Relaxed structures from a DFT study of hexafluoroacetylacetone (enol) adsorbed on α-cristobalite SiO2(101) with 4.9 F per nm²

They can include metastable forms and reference structures, such as a clean host or a free molecule. Learned potentials proposed many of the starting structures, and made any amorphous part.

A slab (C5F14H10O58Si32), relaxed in r2SCAN+rVV10 with the first 40 atoms held:
119
Lattice="12.8567 0 0 -2.0524 12.6918 0 0 0 29" pbc="T T F"
H 7.08 2.814 5
H 3.353 5.987 5
H -0.375 9.16 5
H 8.755 12.333 5
H 1.73 0.184 5.474
H 10.859 3.357 5.474
H 7.132 6.53 5.474
H 3.405 9.703 5.474
O 5.86 1.102 6.332
O 2.133 4.275 6.332
O 11.262 7.448 6.332
O 7.535 10.621 6.332
Si 6.589 2.542 6.355
Si 2.862 5.715 6.355
Si -0.866 8.888 6.355
Si 8.264 12.061 6.355
Si 2.254 0.294 6.843
O 9.267 0.518 6.773
Si 11.383 3.467 6.843
O 5.539 3.691 6.773
Si 7.656 6.64 6.843
O 1.812 6.864 6.773
Si 3.929 9.813 6.843
O 10.941 10.037 6.773
O 0 2.816 6.898
O 9.129 5.989 6.898
O 5.402 9.162 6.898
O 1.675 12.335 6.898
Si 5.232 0.017 7.345
O 2.383 1.84 7.29
Si 1.505 3.19 7.345
O 11.512 5.013 7.29
Si 10.634 6.363 7.345
O 7.785 8.186 7.29
Si 6.907 9.536 7.345
O 4.058 11.358 7.29
O 7.806 2.577 7.414
O 4.078 5.75 7.414
O 0.351 8.923 7.414
O 9.48 12.096 7.414
Si 9.104 1.719 7.842
Si 5.376 4.891 7.846
Si 1.649 8.065 7.844
Si 10.779 11.237 7.847
O 10.408 2.673 7.866
O 6.68 5.846 7.866
O 2.953 9.019 7.865
O -0.775 12.194 7.865
O 5.268 0.65 8.832
O 1.538 3.821 8.833
O 10.659 6.988 8.835
O 6.934 10.167 8.832
O 8.896 1.122 9.325
O 5.177 4.297 9.332
O 1.449 7.469 9.329
O 10.587 10.639 9.331
Si 4.713 0.369 10.32
O 0.238 2.11 10.31
Si 0.981 3.545 10.321
O 9.364 5.284 10.331
Si 10.104 6.721 10.327
O 5.65 8.448 10.319
Si 6.387 9.887 10.323
O 1.921 11.625 10.305
O 3.666 1.524 10.735
O -0.062 4.704 10.732
O 9.059 7.877 10.735
O 5.331 11.035 10.737
Si 9.511 1.278 10.811
Si 5.785 4.447 10.823
Si 2.062 7.622 10.818
Si -1.663 10.788 10.825
O 10.982 0.62 10.876
O 7.254 3.785 10.895
O 3.531 6.959 10.885
O -0.187 10.141 10.899
O 9.657 2.829 11.23
O 5.93 6 11.243
O 2.213 9.176 11.23
O -1.527 12.348 11.228
Si 12.49 0.987 11.293
Si 8.762 4.162 11.317
Si 5.038 7.335 11.308
Si 1.323 10.512 11.305
O 5.924 0.404 11.386
O 2.192 3.576 11.386
O 11.324 6.758 11.384
O 7.602 9.939 11.38
O 8.535 0.493 11.822
Si 3.499 2.729 11.796
O 4.798 3.675 11.834
Si -0.227 5.911 11.793
O 1.076 6.854 11.831
Si 8.901 9.084 11.803
O 10.221 9.998 11.828
Si 5.177 12.245 11.793
F 12.529 1.563 12.761
F 8.799 4.716 12.786
F 5.068 7.904 12.773
F 1.388 11.086 12.767
F 3.289 2.142 13.233
F -0.428 5.32 13.23
F 8.674 8.477 13.228
F 4.987 11.674 13.24
H 9.902 0.482 13.902
O 8.814 11.89 13.867
F -1.14 11.443 14.132
O 9.698 1.391 14.296
C 9.582 12.175 14.797
F 10.379 9.946 14.952
F 10.665 3.894 15.076
C 10.761 11.216 15.053
C 10.569 1.564 15.253
C 11.537 0.662 15.587
C 10.416 2.908 15.943
F -1.552 11.401 16.262
H 12.23 0.866 16.386
F 9.169 3.059 16.402
F 11.261 3.025 16.971

A slab (C5F14H10O58Si32), relaxed in r2SCAN+rVV10 with the first 40 atoms held:
119
Lattice="12.8567 0 0 -2.0524 12.6918 0 0 0 29" pbc="T T F"
H 7.08 2.814 5
H 3.353 5.987 5
H -0.375 9.16 5
H 8.755 12.333 5
H 1.73 0.184 5.474
H 10.859 3.357 5.474
H 7.132 6.53 5.474
H 3.405 9.703 5.474
O 5.86 1.102 6.332
O 2.133 4.275 6.332
O 11.262 7.448 6.332
O 7.535 10.621 6.332
Si 6.589 2.542 6.355
Si 2.862 5.715 6.355
Si -0.866 8.888 6.355
Si 8.264 12.061 6.355
Si 2.254 0.294 6.843
O 9.267 0.518 6.773
Si 11.383 3.467 6.843
O 5.539 3.691 6.773
Si 7.656 6.64 6.843
O 1.812 6.864 6.773
Si 3.929 9.813 6.843
O 10.941 10.037 6.773
O 0 2.816 6.898
O 9.129 5.989 6.898
O 5.402 9.162 6.898
O 1.675 12.335 6.898
Si 5.232 0.017 7.345
O 2.383 1.84 7.29
Si 1.505 3.19 7.345
O 11.512 5.013 7.29
Si 10.634 6.363 7.345
O 7.785 8.186 7.29
Si 6.907 9.536 7.345
O 4.058 11.358 7.29
O 7.806 2.577 7.414
O 4.078 5.75 7.414
O 0.351 8.923 7.414
O 9.48 12.096 7.414
Si 9.104 1.719 7.843
Si 5.376 4.891 7.847
Si 1.649 8.064 7.845
Si 10.778 11.237 7.845
O 10.408 2.674 7.866
O 6.68 5.847 7.865
O 2.953 9.019 7.865
O -0.775 12.192 7.866
O 5.262 0.646 8.833
O 1.535 3.82 8.833
O 10.67 7 8.83
O 6.931 10.165 8.835
O 8.905 1.121 9.327
O 5.181 4.294 9.331
O 1.448 7.47 9.33
O 10.575 10.643 9.33
Si 4.704 0.376 10.322
O 0.24 2.107 10.315
Si 0.98 3.544 10.322
O 9.366 5.279 10.285
Si 10.106 6.716 10.313
O 5.622 8.464 10.32
Si 6.375 9.893 10.325
O 1.908 11.633 10.321
O 3.662 1.537 10.726
O -0.068 4.701 10.731
O 9.058 7.87 10.726
O 5.337 11.055 10.743
Si 9.519 1.278 10.813
Si 5.782 4.455 10.826
Si 2.052 7.625 10.823
Si -1.672 10.794 10.82
O 10.988 0.619 10.89
O 7.256 3.803 10.9
O 3.519 6.962 10.901
O -0.202 10.133 10.889
O 9.657 2.833 11.228
O 5.928 6.014 11.222
O 2.199 9.18 11.235
O -1.525 12.347 11.238
Si 12.496 0.992 11.31
Si 8.769 4.171 11.289
Si 5.029 7.341 11.311
Si 1.305 10.513 11.308
O 5.919 0.415 11.382
O 2.189 3.585 11.388
O 11.311 6.747 11.385
O 7.591 9.923 11.385
O 8.536 0.505 11.827
Si 3.497 2.736 11.797
O 4.79 3.688 11.832
Si -0.235 5.905 11.793
O 1.06 6.857 11.832
Si 8.897 9.075 11.791
O 10.198 10.018 11.829
Si 5.171 12.266 11.798
F 8.864 4.761 12.748
F 12.542 1.561 12.774
F 5.075 7.902 12.778
F 1.341 11.076 12.775
F 3.28 2.134 13.226
F -0.442 5.318 13.231
F 8.695 8.482 13.227
F 4.977 11.693 13.244
O 7.305 2.416 13.832
H 8.745 1.705 13.869
F 6.24 5.121 14.098
O 9.669 1.661 14.276
C 7.433 3.207 14.777
F 5.095 3.514 14.994
C 6.255 4.164 15.043
C 9.669 2.532 15.248
F 11.926 3.153 15.161
C 8.602 3.318 15.579
C 11.005 2.615 15.966
F 6.354 4.766 16.235
F 11.421 1.397 16.325
H 8.665 4.02 16.394
F 10.915 3.371 17.066

A slab (C5F14H10O58Si32), relaxed in r2SCAN+rVV10 with the first 40 atoms held:
119
Lattice="12.8567 0 0 -2.0524 12.6918 0 0 0 29" pbc="T T F"
H 7.08 2.814 5
H 3.353 5.987 5
H -0.375 9.16 5
H 8.755 12.333 5
H 1.73 0.184 5.474
H 10.859 3.357 5.474
H 7.132 6.53 5.474
H 3.405 9.703 5.474
O 5.86 1.102 6.332
O 2.133 4.275 6.332
O 11.262 7.448 6.332
O 7.535 10.621 6.332
Si 6.589 2.542 6.355
Si 2.862 5.715 6.355
Si -0.866 8.888 6.355
Si 8.264 12.061 6.355
Si 2.254 0.294 6.843
O 9.267 0.518 6.773
Si 11.383 3.467 6.843
O 5.539 3.691 6.773
Si 7.656 6.64 6.843
O 1.812 6.864 6.773
Si 3.929 9.813 6.843
O 10.941 10.037 6.773
O 0 2.816 6.898
O 9.129 5.989 6.898
O 5.402 9.162 6.898
O 1.675 12.335 6.898
Si 5.232 0.017 7.345
O 2.383 1.84 7.29
Si 1.505 3.19 7.345
O 11.512 5.013 7.29
Si 10.634 6.363 7.345
O 7.785 8.186 7.29
Si 6.907 9.536 7.345
O 4.058 11.358 7.29
O 7.806 2.577 7.414
O 4.078 5.75 7.414
O 0.351 8.923 7.414
O 9.48 12.096 7.414
Si 9.104 1.718 7.845
Si 5.376 4.892 7.845
Si 1.649 8.065 7.845
Si 10.779 11.238 7.847
O 10.408 2.672 7.866
O 6.68 5.847 7.865
O 2.953 9.02 7.865
O -0.774 12.192 7.865
O 5.258 0.649 8.832
O 1.533 3.817 8.835
O 10.68 6.999 8.828
O 6.937 10.16 8.837
O 8.899 1.115 9.328
O 5.172 4.303 9.332
O 1.447 7.471 9.33
O 10.576 10.656 9.336
Si 4.69 0.384 10.318
O 0.219 2.115 10.315
Si 0.966 3.549 10.321
O 9.336 5.298 10.274
Si 10.093 6.725 10.304
O 5.604 8.472 10.319
Si 6.369 9.894 10.324
O 1.891 11.643 10.318
O 3.652 1.549 10.721
O -0.076 4.713 10.721
O 9.055 7.898 10.683
O 5.335 11.068 10.721
Si 9.498 1.294 10.819
Si 5.771 4.466 10.826
Si 2.038 7.633 10.827
Si -1.687 10.808 10.834
O 10.964 0.63 10.916
O 7.241 3.808 10.904
O 3.505 6.969 10.919
O -0.216 10.151 10.913
O 9.645 2.854 11.198
O 5.914 6.022 11.235
O 2.186 9.189 11.233
Si 12.476 1.006 11.317
Si 8.755 4.189 11.289
Si 5.016 7.353 11.318
Si 1.296 10.525 11.314
O -1.544 12.362 11.255
O 5.903 0.422 11.382
O 2.17 3.584 11.394
O 11.286 6.746 11.39
O 7.571 9.919 11.401
O 8.509 0.525 11.835
Si 3.486 2.746 11.794
O 4.778 3.701 11.833
Si -0.253 5.911 11.791
O 1.037 6.871 11.831
Si 8.889 9.072 11.781
O 10.179 10.029 11.832
Si 5.158 12.269 11.782
F 8.839 4.784 12.741
F 12.521 1.603 12.774
F 5.07 7.922 12.782
F 1.355 11.092 12.779
F 3.291 2.145 13.228
F -0.446 5.312 13.225
F 8.704 8.423 13.193
F 4.947 11.676 13.22
F 7.15 2.657 13.74
H 10.559 1.269 14.092
O 9.885 2.016 14.157
O 8.84 12.391 14.371
C 8.879 1.53 14.838
F 6.893 9.946 14.767
C 7.721 2.502 14.956
C 7.853 12.079 15.045
C 8.824 0.269 15.345
F 8.125 3.698 15.377
F 8.914 10.019 15.558
C 7.737 10.63 15.557
F 6.783 2.048 15.788
H 5.913 12.625 15.904
F 7.241 10.604 16.805

A slab (C5F14H10O58Si32), relaxed in r2SCAN+rVV10 with the first 40 atoms held:
119
Lattice="12.8567 0 0 -2.0524 12.6918 0 0 0 29" pbc="T T F"
H 7.08 2.814 5
H 3.353 5.987 5
H -0.375 9.16 5
H 8.755 12.333 5
H 1.73 0.184 5.474
H 10.859 3.357 5.474
H 7.132 6.53 5.474
H 3.405 9.703 5.474
O 5.86 1.102 6.332
O 2.133 4.275 6.332
O 11.262 7.448 6.332
O 7.535 10.621 6.332
Si 6.589 2.542 6.355
Si 2.862 5.715 6.355
Si -0.866 8.888 6.355
Si 8.264 12.061 6.355
Si 2.254 0.294 6.843
O 9.267 0.518 6.773
Si 11.383 3.467 6.843
O 5.539 3.691 6.773
Si 7.656 6.64 6.843
O 1.812 6.864 6.773
Si 3.929 9.813 6.843
O 10.941 10.037 6.773
O 0 2.816 6.898
O 9.129 5.989 6.898
O 5.402 9.162 6.898
O 1.675 12.335 6.898
Si 5.232 0.017 7.345
O 2.383 1.84 7.29
Si 1.505 3.19 7.345
O 11.512 5.013 7.29
Si 10.634 6.363 7.345
O 7.785 8.186 7.29
Si 6.907 9.536 7.345
O 4.058 11.358 7.29
O 7.806 2.577 7.414
O 4.078 5.75 7.414
O 0.351 8.923 7.414
O 9.48 12.096 7.414
Si 9.104 1.719 7.842
Si 5.377 4.891 7.847
Si 1.649 8.065 7.845
Si 10.778 11.237 7.846
O 10.408 2.673 7.866
O 6.68 5.847 7.865
O 2.953 9.019 7.866
O -0.775 12.193 7.865
O 5.263 0.645 8.834
O 1.541 3.826 8.83
O 10.656 6.984 8.837
O 6.935 10.167 8.832
O 8.898 1.12 9.323
O 5.181 4.297 9.334
O 1.447 7.471 9.33
O 10.581 10.641 9.331
Si 4.707 0.365 10.322
O 0.237 2.109 10.291
Si 0.979 3.545 10.315
O 9.359 5.281 10.339
Si 10.102 6.716 10.33
O 5.651 8.437 10.304
Si 6.379 9.879 10.319
O 1.911 11.623 10.312
O 3.662 1.522 10.736
O -0.067 4.701 10.727
O 9.061 7.877 10.739
O 5.313 11.018 10.732
Si 9.509 1.272 10.811
Si 5.783 4.446 10.829
Si 2.057 7.623 10.82
Si -1.671 10.795 10.825
O 10.984 0.62 10.879
O 7.251 3.785 10.911
O 3.527 6.962 10.886
O -0.2 10.136 10.901
O 9.651 2.822 11.23
O 2.201 9.175 11.239
O -1.524 12.354 11.225
Si 12.493 0.995 11.285
Si 8.762 4.157 11.327
O 5.924 5.998 11.25
Si 5.036 7.335 11.305
Si 1.31 10.511 11.311
O 5.921 0.397 11.386
O 2.185 3.572 11.385
O 11.322 6.755 11.386
O 7.589 9.931 11.383
O 8.538 0.463 11.805
Si 3.493 2.727 11.796
O 4.79 3.674 11.834
Si -0.229 5.905 11.792
O 1.073 6.848 11.83
Si 8.895 9.085 11.802
O 10.201 10.02 11.831
Si 5.171 12.232 11.787
F 12.543 1.585 12.747
F 8.815 4.712 12.796
F 5.07 7.919 12.764
F 1.362 11.084 12.773
F 3.282 2.14 13.234
F -0.428 5.312 13.227
F 8.681 8.493 13.235
F 4.983 11.658 13.233
H 10.145 0.147 13.752
O 8.773 12.087 13.84
O 9.619 1.555 14.229
F -1.301 11.532 14.16
C 9.507 12.414 14.874
F 10.179 10.174 15.137
C 10.633 11.429 15.133
C 10.368 1.759 15.192
F 11.008 4.015 15.328
C 11.384 0.853 15.615
C 10.226 3.104 15.927
F 8.971 3.538 15.897
F -1.623 11.671 16.299
H 12.019 1.066 16.458
F 10.613 3.005 17.209

A slab (C5F14H10O58Si32), relaxed in r2SCAN+rVV10 with the first 40 atoms held:
119
Lattice="12.8567 0 0 -2.0524 12.6918 0 0 0 29" pbc="T T F"
H 7.08 2.814 5
H 3.353 5.987 5
H -0.375 9.16 5
H 8.755 12.333 5
H 1.73 0.184 5.474
H 10.859 3.357 5.474
H 7.132 6.53 5.474
H 3.405 9.703 5.474
O 5.86 1.102 6.332
O 2.133 4.275 6.332
O 11.262 7.448 6.332
O 7.535 10.621 6.332
Si 6.589 2.542 6.355
Si 2.862 5.715 6.355
Si -0.866 8.888 6.355
Si 8.264 12.061 6.355
Si 2.254 0.294 6.843
O 9.267 0.518 6.773
Si 11.383 3.467 6.843
O 5.539 3.691 6.773
Si 7.656 6.64 6.843
O 1.812 6.864 6.773
Si 3.929 9.813 6.843
O 10.941 10.037 6.773
O 0 2.816 6.898
O 9.129 5.989 6.898
O 5.402 9.162 6.898
O 1.675 12.335 6.898
Si 5.232 0.017 7.345
O 2.383 1.84 7.29
Si 1.505 3.19 7.345
O 11.512 5.013 7.29
Si 10.634 6.363 7.345
O 7.785 8.186 7.29
Si 6.907 9.536 7.345
O 4.058 11.358 7.29
O 7.806 2.577 7.414
O 4.078 5.75 7.414
O 0.351 8.923 7.414
O 9.48 12.096 7.414
Si 9.104 1.719 7.845
Si 1.649 8.064 7.845
Si 10.778 11.238 7.843
O 10.41 2.671 7.865
Si 5.377 4.891 7.85
O 6.679 5.847 7.864
O 2.953 9.019 7.866
O -0.775 12.193 7.867
O 5.258 0.643 8.835
O 1.535 3.82 8.832
O 10.663 7.002 8.83
O 6.94 10.161 8.834
O 8.909 1.119 9.328
O 5.178 4.305 9.339
O 1.442 7.472 9.33
O 10.572 10.646 9.329
Si 4.692 0.371 10.32
O 0.232 2.11 10.314
Si 0.973 3.55 10.317
O 9.348 5.276 10.27
Si 10.087 6.71 10.31
O 5.621 8.447 10.304
Si 6.367 9.881 10.315
O 1.89 11.63 10.314
O 3.65 1.534 10.722
O -0.079 4.701 10.72
O 9.046 7.871 10.729
O 5.314 11.039 10.708
Si 9.495 1.291 10.826
Si 5.777 4.455 10.839
Si 2.04 7.626 10.825
Si -1.684 10.788 10.823
O 10.971 0.632 10.925
O 7.25 3.811 10.909
O 3.508 6.964 10.905
O -0.214 10.131 10.901
O 9.648 2.847 11.213
O 2.187 9.18 11.241
O -1.536 12.345 11.241
Si 12.489 0.988 11.292
Si 8.76 4.184 11.312
O 5.908 6.01 11.257
Si 5.018 7.344 11.312
Si 1.295 10.514 11.311
O 5.901 0.399 11.388
O 2.177 3.585 11.386
O 11.294 6.742 11.383
O 7.57 9.919 11.39
O 8.517 0.483 11.814
Si 3.485 2.734 11.793
O 4.779 3.679 11.835
Si -0.251 5.904 11.786
O 1.044 6.855 11.829
Si 8.88 9.073 11.795
O 10.181 10.021 11.827
Si 5.159 12.241 11.773
F 8.885 4.835 12.734
F 12.56 1.565 12.774
F 5.059 7.938 12.767
F 1.337 11.087 12.774
F 3.249 2.128 13.217
F -0.448 5.296 13.219
F 8.682 8.49 13.235
F 4.965 11.633 13.208
O 7.404 2.666 13.73
H 11.067 1.859 13.882
O 10.106 1.956 13.983
F 8.835 11.886 13.978
C 7.298 1.878 14.646
C 9.593 0.989 14.732
F 5.248 0.723 14.889
C 8.301 0.938 15.108
C 8.515 12.58 15.097
F 5.207 2.871 15.2
C 5.933 1.775 15.375
F 11.714 0.412 15.567
H 7.994 0.135 15.762
F 8.037 11.727 15.991
F 6.093 1.579 16.696
